Simulation summary

## HfZr$_{2}$WN$_{4}$ (Pmm2, no. 25)
r²SCAN+rVV10 results
remark: doubtful: it includes the strain energy of another functional's geometry
enthalpy of formation: -1.55 eV atom⁻¹

## In$_{4}$BAs$_{5}$ (R3m, no. 160)
r²SCAN+rVV10 results
enthalpy of formation: -0.09 eV atom⁻¹

## AgHg2AlSe3S (Cm)
PET-OMat-S+D3(BJ) (machine-learned potential) results
enthalpy of formation: -0.39 eV atom⁻¹

## TiPtAl$_{5}$ (P4/mmm, no. 123)
optB86b-vdW results
enthalpy of formation: -0.53 eV atom⁻¹

## LiAgGeO3 (P212121)
SevenNet-0 (machine-learned potential) results
enthalpy of formation: -1.41 eV atom⁻¹

## K$_{6}$Hg$_{3}$O (C2/m, no. 12)
MACE-MPA-0 (machine-learned potential) results
enthalpy of formation: -0.47 eV atom⁻¹

## NaPtPS$_{4}$ (I4/mcm, no. 140)
HSE06 results
enthalpy of formation: -0.69 eV atom⁻¹

## BePb$_{3}$Sn$_{2}$Te$_{6}$ (C2/m, no. 12)
HSE06 results
remark: doubtful: it includes the strain energy of another functional's geometry
enthalpy of formation: -0.27 eV atom⁻¹